{"formula": "dissociation of [W(OH)3(H2O)3]⁺ into [W(OH)4(H2O)2] and H⁺ in aqueous solution", "xc": "PBE0-D3(BJ)/SMD//B3LYP-D4 with 12 explicit outer waters", "remark": "the same calculation in ωB97M-V/SMD missed its lab check; the method's mean absolute error on like measurements is 2.2 log units", "pKa at 25 °C": 3.2}
{"formula": "the aqueous equilibrium [CeCl(H2O)7]³⁺ ⇌ [CeCl(OH)(H2O)6]²⁺ + H⁺", "xc": "PBE0-D3(BJ)/SMD//B3LYP-D4 with no outer waters and a literature proton hydration energy", "remark": "the same calculation in ωB97M-V/SMD missed its lab check; the method's mean absolute error on like measurements is 4.1 log units", "pKa at 25 °C": -6.6}
{"formula": "loss of H⁺ from [Fe(H3SiO4)(H2O)5]²⁺ to form [Fe(H3SiO4)(OH)(H2O)4]⁺ in aqueous solution", "case": "ligand, in any protonation state: silicate", "xc": "r2SCAN-D4/SMD//B3LYP-D4 with 12 explicit outer waters", "remark": "the same calculation in ωB97M-V/SMD missed its lab check; the method's mean absolute error on like measurements is 2.6 log units", "pKa at 25 °C": 2.8}
{"formula": "aqueous-phase conversion of [Si(C4H4O6)(OH)3]⁻ to [Si(C4H3O6)(OH)3]²⁻ with release of H⁺", "case": "ligand, in any protonation state: L-tartrate", "xc": "r2SCAN-D4/SMD//B3LYP-D4 with no outer waters and a literature proton hydration energy", "remark": "the same calculation in ωB97M-V/SMD missed its lab check; the method's mean absolute error on like measurements is 4.0 log units", "pKa at 25 °C": 4.1}
{"formula": "ionization of [Au(OH)(H2O)] in water to its conjugate base [Au(OH)2]⁻ and H⁺", "xc": "r2SCAN-D4/SMD//B3LYP-D4 with no outer waters and a literature proton hydration energy", "remark": "the same calculation in ωB97M-V/SMD missed its lab check; the method's mean absolute error on like measurements is 4.0 log units", "pKa at 25 °C": 6.3}
{"formula": "ionization of [ZrCl2(OH)2(H2O)2] in water to its conjugate base [ZrCl2(OH)3(H2O)]⁻ and H⁺", "xc": "PBE0-D3(BJ)/SMD//B3LYP-D4 with 12 explicit outer waters", "remark": "the same calculation in ωB97M-V/SMD missed its lab check; the method's mean absolute error on like measurements is 2.2 log units", "pKa at 25 °C": 1.9}
{"formula": "dissociation of [Co(OH)2(H2O)4]⁺ into [Co(OH)3(H2O)3] and H⁺ in aqueous solution", "xc": "ωB97M-V/C-PCM//B3LYP-D4 with no outer waters and a literature proton hydration energy", "remark": "the same calculation in ωB97M-V/SMD missed its lab check", "pKa at 25 °C": 4.4}
{"formula": "aqueous dissociation ([Hg(H2O)6]^2+ = [Hg(OH)(H2O)2]^+ + 3 H2O + H^+)", "xc": "DLPNO-CCSD(T)/CBS//B3LYP-D4 plus ωB97M-V/SMD solvation with no outer waters and a literature proton hydration energy", "remark": "the same calculation in ωB97M-V/SMD missed its lab check; the method's mean absolute error on like measurements is 4.4 log units", "pKa at 25 °C": -4.7}
{"formula": "the aqueous equilibrium [NbO(OH)3(H2O)2] ⇌ [NbO(OH)4(H2O)]⁻ + H⁺", "xc": "ωB97M-V/C-PCM//B3LYP-D4 with no outer waters and a literature proton hydration energy", "remark": "the same calculation in ωB97M-V/SMD missed its lab check", "pKa at 25 °C": 6.7}
{"formula": "dissociation of [InCl2(H2O)4]⁺ into [InCl2(OH)(H2O)3] and H⁺ in aqueous solution", "xc": "ωB97M-V/SMD//B3LYP-D4 with no outer waters and a literature proton hydration energy", "remark": "this method missed its lab check; the method's mean absolute error on like measurements is 4.1 log units", "pKa at 25 °C": 3.2, "standard Gibbs energy of reaction at 25 °C [kJ/mol]": 18.2}
{"formula": "dissociation C2H6O2 ⇌ C2H5O2⁻ + H⁺ in water", "case": "ligand, in any protonation state: ethylene glycol", "xc": "DLPNO-CCSD(T)/CBS//B3LYP-D4 plus ωB97M-V/SMD solvation with no outer waters and a literature proton hydration energy", "remark": "the same calculation in ωB97M-V/SMD missed its lab check; the method's mean absolute error on like measurements is 3.2 log units", "pKa at 25 °C": 24.8}
{"formula": "dissociation C4H7NO4 ⇌ C4H6NO4⁻ + H⁺ in water", "case": "ligand, in any protonation state: iminodiacetate", "xc": "PBE0-D3(BJ)/SMD//B3LYP-D4 with no outer waters and a literature proton hydration energy", "remark": "the same calculation in ωB97M-V/SMD missed its lab check; the method's mean absolute error on like measurements is 3.8 log units", "pKa at 25 °C": 4.3}